Q: What does rev-vdW-DF2//r2SCAN+rVV10 give for the reaction O-H* + Hf(NMe2)4 → O-Hf(NMe2)3* + HNMe2 (first ligand exchange) on Ge(100)-(2×1) with one OH and one H per dimer, all OH on the same side of the dimer row (1.28 nm² simulation cell) (remark: not checked against measurements)?
A: The adsorption energy before reaction (negative if bound) is -1.11 eV, the reaction energy with both reactants and products at infinite separation is -1.33 eV, the energy change from separated reactants to products still adsorbed on the surface is -2.40 eV and the desorption energy of the gas-phase product is 1.07 eV.

Task: estimate the PBEsol + Boltzmann transport with a constant relaxation time result for L12 NbZn₃ (cell and coordinates from the r²SCAN meta-GGA) (remark: the same calculation in r2SCAN missed its lab check on Hall coefficients for a constant mean free path; the mean Hall coefficient's sign depends on the scattering that is assumed).
Answer: low-field ordinary Hall constant at 295 K (positive if hole-like) -2.32 ×10⁻¹⁰ m³/C

Task: estimate the DFT (r2SCAN) result for polar orthorhombic (Pca21) ZrO2 with Ti on 6.25% of the cation sites ((111) film at -3% biaxial strain, one quasi-random Zr30Ti2O64 cell) (remark: not checked against measurements).
Answer: average clamped static dielectric constant 26.0, static relative permittivity ε_r along the film normal at constant strain 28.3, mean optical dielectric constant 5.17, static relative permittivity ε_r along the long axis a at constant strain 21.8, static dielectric tensor component ε_22 at constant strain 26.8 and ε_cc(0) at fixed strain, c being the polar axis 29.2

Q: What does HSE06-D3(BJ)//r2SCAN+rVV10 with a ωB97M-V cluster correction give for the etch step (*Si)GeI3 + H(g) → *Si• + GeHI3(g) (H• breaking the last Ge-Si back bond, from the Ge side) on Si(111) covered by 1 ML H (one per top Si atom) (in-plane supercell area: 1.15 nm2) (remark: r2SCAN+rVV10 missed its lab check on barriers; its electronic state is in doubt; semilocal DFT tends to lower or remove radicals' barriers)?
A: The transition-state energy relative to the adsorbed products is 1.27 eV and the overall barrier height with desorption, max(E_j − E_i) for state j after state i is 0.64 eV.

Q: What does optB88-vdW//r2SCAN+rVV10 give for the reaction Ru(tmm)(CO)3 → Ru(tmm)(CO)2* + CO* (Ru(tmm)(CO)3 = tricarbonyl(trimethylenemethane)ruthenium) at a full inhibitor layer of benzenethiol (bound by PhSH → C6H5S* + ½ H2; 2.8 per nm²), less one molecule per cell, on clean (100)-oriented TiN surface (1.78 nm² periodic slab model) (remark: not checked against measurements; a spectator ligand has slipped on or left its metal; an unconfirmed saddle; its electronic state is in doubt)?
A: The activation energy E_a referenced to the adsorbed state is 1.42 eV.

Q: What does r2SCAN ΔSCF give for an O vacancy adjacent to Sn replacing Zn (VO–SnZn) in zinc(II) oxide (ZnO) (charge +2, atom: Sn with 3 O at 2.06 to 2.07 Å, part of the defect) (remark: such values missed their lab check, which had only other elements)?
A: The Sn 3d binding energy minus that of tin substituting for zinc in charge state +2 is -0.88 eV, the initial-state Sn 3d binding-energy shift with respect to the Sn_Zn defect with charge +2 is -0.64 eV and the final-state relaxation contribution to the Sn 3d BE shift (reference: Sn on the Zn sublattice at charge +2) is -0.24 eV.

Q: What does hybrid DFT (HSE06) give for a Si dangling bond with back-bonds to two Si and one Ge near the interface between the HfO₂/SiO₂ bilayer and Si₀.₇₅Ge₀.₂₅(001) pseudomorphic to Si (0.4 Å into the Si0.75Ge0.25 from interface 1, the upper (001) face of Si0.75Ge0.25 against SiO2, total charge +1, reaction: Si-H + H on an anion → bare Si + H2) (remark: one path at one site in one model; this method missed its lab check)?
A: The energy of the transition state measured from the separated neutral dangling bond, H₂ gas molecule and hole at the top of the Si₀.₇₅Ge₀.₂₅ valence band is 0.90 eV and the product-state energy referenced to the neutral dangling bond alone, gaseous H₂ and a hole at the valence band edge of Si₀.₇₅Ge₀.₂₅ is 0.05 eV.

Task: estimate the DFT (r2SCAN) result for Sr-doped tetragonal (P42/nmc) Hf₀.₅Zr₀.₅O₂ with Sr on 6.25% of cation sites and compensating vacancies on 3.12% of O sites (on a (111) polar-phase template at 0% epitaxial strain, in its own energetically favored orientation, one Hf₁₅Zr₁₅Sr₂O₆₂ quasirandom configuration) (remark: not checked against measurements; the tetragonal cell is distorted, and is tetragonal only on average).
Answer: mean optical dielectric constant 4.78